1. CH<sub>3</sub>C(O)<sub>2</sub>CC(C)O(ads) → CH<sub>3</sub>C(O)O(ads) + CC(C)O(ads) on Mo(110): optB88-vdW//rev-vdW-DF2 (remark: not checked against measurements) reaction energy relative to isolated adsorbed species, without coadsorbate interactions -0.03 eV